Simulation summary

compound & space group & theory & Seebeck coefficient at 600 K and an electron concentration of 10²¹ cm⁻³ with a scattering rate proportional to the density of states [μV/K] & S (p-type, 10²¹ cm⁻³, 600 K, 1/τ ∝ DOS) [μV/K] \\
\hline
P₄Se₃ & P2₁/m, no. 11 & Boltzmann transport with scattering in proportion to the density of states (r2SCAN's bands fitted to HSE06's, with spin-orbit coupling) & -59 & 110 \\